the first intermediate in the aqueous cleavage of the Si-O bond of Si(OH)2-O in the ring Si(OH)2O(Si(OH)2O)3 (a cluster model of SiO2) by HF2⁻ (3 further explicit waters, etchant at 1 mol/L, associative path; at this point: adduct) was studied in B3LYP-D4/C-PCM, where its Si-O distance (bond to the leaving group) equals 1.647 Å, its Si-F distance (new bond) equals 1.734 Å and its angle between the new bond and the bond to the leaving group equals 92 degrees.
the first transition state in the aqueous cleavage of the Si-O bond of SiH(OSiH3)2-OSiH3 (a cluster model of hydrogen silsesquioxane) by water (helped by H3PO4) (3 further explicit waters, etchant at 1 mol/L, associative path; at this point: Si-O forms) was studied in B3LYP-D4/C-PCM, where its Si-O distance (bond to the leaving group) equals 1.658 Å, its magnitude of the imaginary frequency equals 76 cm-1, its Si-O distance (forming bond) equals 2.264 Å and its angle between the forming bond and the bond to the leaving group equals 85 degrees.
the fourth intermediate in the aqueous cleavage of the Si-O bond of SiF3-OSiH3 (a cluster model of SiO2) by water (helped by NH3) (3 further explicit waters, etchant at 1 mol/L, associative path; at this point: adduct) was studied in B3LYP-D4/C-PCM, where its Si-O distance (bond to the leaving group) equals 2.013 Å.
the first intermediate in the aqueous cleavage of the Si-O bond of SiH(OSiH3)2-OSiH3 (a cluster model of hydrogen silsesquioxane) by acid hydrolysis with H3O⁺ (3 further explicit waters, etchant at 1 mol/L, associative path; at this point: adduct) was studied in B3LYP-D4/C-PCM, where its Si-O distance (bond to the leaving group) equals 1.634 Å.
the first transition state in the aqueous cleavage of the Si-O bond of Si(OSiH3)2(OH)-OSiH3 (a cluster model of SiO2) by water (helped by F⁻) (3 further explicit waters, etchant at 1 mol/L, associative path; at this point: Si-O forms) was studied in B3LYP-D4/C-PCM, where its Si-O distance (bond to the leaving group) equals 1.687 Å, its magnitude of the imaginary frequency equals 113 cm-1, its Si-O distance (forming bond) equals 2.285 Å and its angle between the forming bond and the bond to the leaving group equals 176 degrees.
the third intermediate in the aqueous cleavage of the Si-O bond of Si(OSiH3)F2-OSiH3 (a cluster model of SiO2) by H2F3⁻ (3 further explicit waters, etchant at 1 mol/L, associative path; at this point: adduct) was studied in B3LYP-D4/C-PCM, where its Si-O distance (bond to the leaving group) equals 1.905 Å.
Within B3LYP-D4/C-PCM, the first transition state in the aqueous cleavage of the Si-O bond of Si(OCH2CH3)3-OCH2CH3 by water (3 further explicit waters, in pure water, associative path; at this point: Si-O forms and 3 H transfers) is found to have a Si-O distance (bond to the leaving group) of 1.754 Å, a magnitude of the imaginary frequency of 301 cm-1, a Si-O distance (forming bond) of 1.762 Å and an angle between the forming bond and the bond to the leaving group of 87 degrees.
the first intermediate in the aqueous cleavage of the Si-O bond of Si(OH)3-OAl(OH)2(H2O) (a cluster model of a silicate of Al) by HF with H3O⁺ (3 further explicit waters, etchant at 1 mol/L, its parts already together, associative path; at this point: adduct) was studied in B3LYP-D4/C-PCM, where its Si-O distance (bond to the leaving group) equals 1.632 Å, its Si-F distance (new bond) equals 1.846 Å and its angle between the new bond and the bond to the leaving group equals 90 degrees.
Within B3LYP-D4/C-PCM, SiF₃-OSi(OH)F₂ in an aqueous medium (before any attack on the bond shown by the dash) is found to have a Si-O distance (bond to the leaving group) of 1.583 Å.
the intermediate in the aqueous cleavage of the Si-O bond of Si(OH)-O at a corner of the cube Si8O12, whose other corners bear H (a cluster model of SiO2) by HF2⁻ (3 further explicit waters, etchant at 1 mol/L, associative path; at this point: adduct) was studied in B3LYP-D4/C-PCM, where its Si-O distance (bond to the leaving group) equals 1.657 Å, its Si-F distance (new bond) equals 1.911 Å and its angle between the new bond and the bond to the leaving group equals 85 degrees.
Within B3LYP-D4/C-PCM, the second transition state in the aqueous cleavage of the Si-O bond of Si(CH2Cl)(OH)2-OSiH3 (a cluster model of a low-k film or a silane's monolayer) by water (3 further explicit waters, in pure water, associative path; at this point: H transfer) is found to have a Si-O distance (bond to the leaving group) of 1.864 Å and a magnitude of the imaginary frequency of 573 cm-1.
Within ωB97X-D3(BJ), the reactant complex of the gas-phase reaction Si(CH3)3(OCH3) + C6H5OH → Si(CH3)3(OC6H5) + CH3OH (singlet; second reactant: a molecular model of a phenolic hydroxyl; surface modeled: an oxidised carbon mask, or a resist) is found to have a Si-O distance (bond that the reaction breaks) of 1.68 Å, a Si-O Mayer bond order (bond that the reaction breaks) of 0.98, a H-O distance (bond that the reaction breaks) of 0.98 Å, a H-O Mayer bond order (bond that the reaction breaks) of 0.95, a Si-O distance (bond that the reaction forms) of 3.81 Å and a Si-O Mayer bond order (bond that the reaction forms) of 0.00.
Within B3LYP-D4/C-PCM, the intermediate formed during Si–O scission of Si(OH)₃-OSi(OH)₃ (SiO₂ model cluster) by OH⁻ in water (3 further explicit waters, etchant at 1 mol/L, associative path; at this point: adduct) is found to have a Si-O distance (bond to the leaving group) of 1.710 Å.
Within B3LYP-D4/C-PCM, the second intermediate in the aqueous cleavage of the Si-O bond of Si(OH)2-O in the ring Si(OH)2O(SiH2O) (a cluster model of strained SiO2) by H3PO4 (3 further explicit waters, etchant at 1 mol/L, associative path; at this point: adduct) is found to have a Si-O distance (bond to the leaving group) of 1.688 Å.
Within B3LYP-D4/C-PCM, the second transition state in the aqueous cleavage of the Si-O bond of Si(OH)3-OHf(OH)3 (a cluster model of a silicate of Hf) by H3PO4 (3 further explicit waters, etchant at 1 mol/L, associative path; at this point: Si-O breaks) is found to have a Si-O distance (bond to the leaving group) of 2.263 Å and a magnitude of the imaginary frequency of 131 cm-1.
the fourth intermediate in the aqueous cleavage of the Si-O bond of SiF3-OSiH3 (a cluster model of SiO2) by HO2⁻ (keeping its O-O bond) (3 further explicit waters, etchant at 1 mol/L, associative path; at this point: adduct) was studied in B3LYP-D4/C-PCM, where its Si-O distance (bond to the leaving group) equals 1.937 Å.
Within B3LYP-D4/C-PCM, the first transition state in the aqueous cleavage of the Si-O bond of Si(OSiH3)2(CH3)-OSiH3 (a cluster model of a low-k organosilicate) by H2PO4⁻ (3 further explicit waters, etchant at 1 mol/L, associative path; at this point: Si-O forms) is found to have a Si-O distance (bond to the leaving group) of 1.722 Å, a magnitude of the imaginary frequency of 84 cm-1, a Si-O distance (forming bond) of 2.240 Å and an angle between the forming bond and the bond to the leaving group of 177 degrees.
the transition state in the aqueous cleavage of the Si-O bond of Si(CH3)3-OSi(OH)3 (a cluster model of a silylated oxide or low-k film) by water (3 further explicit waters, in pure water, direct path with no adduct; at this point: Si-O forms, Si-O breaks and 3 H transfers) was studied in B3LYP-D4/C-PCM, where its Si-O distance (bond to the leaving group) equals 1.892 Å, its magnitude of the imaginary frequency equals 76 cm-1, its Si-O distance (forming bond) equals 2.450 Å and its angle between the forming bond and the bond to the leaving group equals 176 degrees.
the first transition state in the aqueous cleavage of the Si-O bond of Si(OSiH3)2(SiH3)-OSiH3 (a cluster model of silicon's native oxide) by acid hydrolysis with H3O⁺ (3 further explicit waters, etchant at 1 mol/L, associative path; at this point: Si-O forms and H transfer) was studied in B3LYP-D4/C-PCM, where its Si-O distance (bond to the leaving group) equals 1.844 Å, its magnitude of the imaginary frequency equals 206 cm-1, its Si-O distance (forming bond) equals 2.043 Å and its angle between the forming bond and the bond to the leaving group equals 176 degrees.
the third transition state in the aqueous cleavage of the Si-O bond of SiF3-OGe(OH)3 (a cluster model of SiGe's oxide) by H3PO4 (3 further explicit waters, etchant at 1 mol/L, associative path; at this point: H transfer) was studied in B3LYP-D4/C-PCM, where its Si-O distance (bond to the leaving group) equals 1.818 Å and its magnitude of the imaginary frequency equals 579 cm-1.
Within B3LYP-D4/C-PCM, the second transition state in the aqueous cleavage of the Si-O bond of Si(OH)2F-OSi(OH)3 (a cluster model of SiO2) by water (helped by NH3) (3 further explicit waters, etchant at 1 mol/L, associative path; at this point: 2 H transfers) is found to have a Si-O distance (bond to the leaving group) of 1.653 Å and a magnitude of the imaginary frequency of 785 cm-1.
the third transition state in the aqueous cleavage of the Si-O bond of Si(OSiH3)(OH)2-OSiH3 (a cluster model of SiO2) by HF2⁻ with NH4⁺ (3 further explicit waters, etchant at 1 mol/L, its parts already together, associative path; at this point: Si-O breaks) was studied in B3LYP-D4/C-PCM, where its Si-O distance (bond to the leaving group) equals 2.255 Å and its magnitude of the imaginary frequency equals 127 cm-1.
Within B3LYP-D4/C-PCM, the third transition state in the aqueous cleavage of the Si-O bond of Si(CH2Cl)(OH)2-OSiH3 (a cluster model of a low-k film or a silane's monolayer) by water (3 further explicit waters, in pure water, associative path; at this point: Si-O breaks) is found to have a Si-O distance (bond to the leaving group) of 2.267 Å and a magnitude of the imaginary frequency of 131 cm-1.
the fourth transition state in the aqueous cleavage of the Si-O bond of SiF3-OSi(NH2)3 (a cluster model of silicon oxynitride) by F⁻ (3 further explicit waters, etchant at 1 mol/L, associative path; at this point: Si-O breaks) was studied in B3LYP-D4/C-PCM, where its Si-O distance (bond to the leaving group) equals 2.885 Å and its magnitude of the imaginary frequency equals 74 cm-1.
Within B3LYP-D4/C-PCM, the second intermediate in the aqueous cleavage of the Si-O bond of SiF3-OSi(NH2)3 (a cluster model of silicon oxynitride) by HF (3 further explicit waters, etchant at 1 mol/L, associative path; at this point: adduct) is found to have a Si-O distance (bond to the leaving group) of 1.660 Å.
the third transition state in the aqueous cleavage of the Si-O bond of Si(CH3)(OH)2-OSiH3 (a cluster model of a low-k organosilicate) by HF with H3O⁺ (3 further explicit waters, etchant at 1 mol/L, its parts already together, associative path; at this point: Si-O breaks and H transfer) was studied in B3LYP-D4/C-PCM, where its Si-O distance (bond to the leaving group) equals 2.035 Å and its magnitude of the imaginary frequency equals 318 cm-1.
Within B3LYP-D4/C-PCM, the intermediate in the aqueous cleavage of the Si-O bond of Si(CH3)2(OH)-OSi(OH)3 (a cluster model of a low-k organosilicate) by acid hydrolysis with H3O⁺ (3 further explicit waters, etchant at 1 mol/L, associative path; at this point: adduct) is found to have a Si-O distance (bond to the leaving group) of 1.932 Å.
the first transition state in the aqueous cleavage of the Si-O bond of Si-OH at a corner of the cage Si4O6, whose other corners bear H (a cluster model of SiO2) by F⁻ (3 further explicit waters, etchant at 1 mol/L, associative path; at this point: Si-F forms) was studied in B3LYP-D4/C-PCM, where its Si-O distance (bond to the leaving group) equals 1.617 Å, its magnitude of the imaginary frequency equals 157 cm-1, its Si-F distance (forming bond) equals 2.418 Å and its angle between the forming bond and the bond to the leaving group equals 74 degrees.
the first transition state in the aqueous cleavage of the Si-O bond of Si(OH)3-OB(OH)3⁻ (a cluster model of borosilicate glass) by acid hydrolysis with H3O⁺ (3 further explicit waters, etchant at 1 mol/L, associative path; at this point: Si-O forms) was studied in B3LYP-D4/C-PCM, where its Si-O distance (bond to the leaving group) equals 1.744 Å, its magnitude of the imaginary frequency equals 167 cm-1, its Si-O distance (forming bond) equals 2.293 Å and its angle between the forming bond and the bond to the leaving group equals 177 degrees.
the first transition state in the aqueous cleavage of the Si-O bond of Si(OSi(OH)3)2F-OSi(OH)3 (a cluster model of SiO2) by HF with H3O⁺ (3 further explicit waters, etchant at 1 mol/L, its parts already together, associative path; at this point: Si-F forms and H transfer) was studied in B3LYP-D4/C-PCM, where its Si-O distance (bond to the leaving group) equals 1.624 Å, its magnitude of the imaginary frequency equals 237 cm-1, its Si-F distance (forming bond) equals 2.214 Å and its angle between the forming bond and the bond to the leaving group equals 81 degrees.
Within B3LYP-D4/C-PCM, the second transition state in the aqueous cleavage of the Si-O bond of Si(OSiH3)2(CH3)-OSiH3 (a cluster model of a low-k organosilicate) by water (helped by NH3) (3 further explicit waters, etchant at 1 mol/L, associative path; at this point: Si-O breaks) is found to have a Si-O distance (bond to the leaving group) of 2.287 Å and a magnitude of the imaginary frequency of 125 cm-1.
Within B3LYP-D4/C-PCM, the first transition state in the aqueous cleavage of the Si-O bond of Si(OH)-O at a corner of the prism Si6O9, on the edge between its two triangles, whose other corners bear H (a cluster model of SiO2) by F⁻ (3 further explicit waters, etchant at 1 mol/L, associative path; at this point: Si-F forms) is found to have a Si-O distance (bond to the leaving group) of 1.642 Å, a magnitude of the imaginary frequency of 158 cm-1, a Si-F distance (forming bond) of 2.348 Å and an angle between the forming bond and the bond to the leaving group of 82 degrees.